* HfMo4 (R-3m): LDA mean density of states in a window of roughly ±0.2 eV centred on EF 0.523 states/eV per atom